r²SCAN on r²SCAN+rVV10 geometries run on HfS2 (P-3m1) with V on 2.08% of the Hf sites (3.1×10²⁰ cm⁻³), bulk layered crystal, periodic array of neutral dopants, at the undoped r2SCAN+rVV10 lattice, no spin-orbit coupling (remark: not checked against measurements) finished: calculated mean energy of the minority-spin V d level in the gap (above the valence band edge) = 1.23 eV, calculated bottom of the minority-spin V d level in the gap (above the valence band edge) = 1.17 eV, calculated top of the minority-spin V d level in the gap (above the valence band edge) = 1.27 eV, filling of the minority-spin V d level in the gap = 0.0 %, share on V of the minority-spin V d level in the gap = 74 %